DFT results

Within DLPNO-CCSD(T)/CBS//B3LYP-D4 plus ωB97M-V/SMD solvation, Si-Ge bond breaking by F⁻(aq) in SiGe modeled as a SiF3-GeH3 cluster (3 further explicit waters, etchant at 1 mol/L, associative path) (remark: this method missed its lab check; ωB97M-V's barriers for Ge and SiGe are far above those from measured etch rates) is found to have an overall free-energy barrier ΔG‡ (25 °C, largest climb from the reactants or any earlier minimum) of 51.5 kJ/mol and a lg(k/s⁻¹) per bond from Eyring theory at 25 °C and c(etchant) = 1 mol/L of 3.8.